Compound & Symmetry & Case & Method & Result \\
\hline
CoNiGeSi & Pmm2 & (110) surface, 6.8 Å film & PBE & average nearest-neighbor distance 2.336 angstrom; film thickness measured between the outermost atomic centers 4.760 angstrom; smallest interatomic separation 2.224 angstrom \\
CuSn & - & (10-10) thin film, roughly 7 Å in thickness, outermost Sn sites occupied by Bi & PBEsol & average nearest-neighbor distance 2.547 angstrom; thickness between the outermost atoms 6.081 angstrom; nearest-neighbour distance from a substitution site to the rest of the slab 2.740 angstrom \\
Y2Pd2Pb & P4/mbm & (100) surface, 7.7 Å film & r2SCAN & average nearest-neighbor distance 2.867 angstrom; film thickness measured between the outermost atomic centers 5.973 angstrom; smallest interatomic separation 2.778 angstrom \\
CdO & Fm-3m & (110) surface, 20.3 Å film & PBE & average nearest-neighbor distance 2.340 angstrom; film thickness measured between the outermost atomic centers 18.34 angstrom; smallest interatomic separation 2.270 angstrom \\